First-principles data

Q: What does HSE06 on r2SCAN geometries give for an O atom (bonded to 4 In; 3.52 Å from the defect) at interstitial H (charge -1; as a hydroxyl; nearest metals Ga at 2.4 Å, In at 2.6 Å, In at 2.7 Å, Ga at 2.7 Å and Ga at 2.9 Å) in low-density a-InGaZnO4 model with ρ = 5.53 g·cm⁻³ (remark: such values missed their lab check; a learned potential made the glass; metals trap two of the electrons, and in HSE06 such forms are almost never as stable as charge +1)?
A: The oxygen-17 quadrupolar coupling C_Q is -2.42 MHz.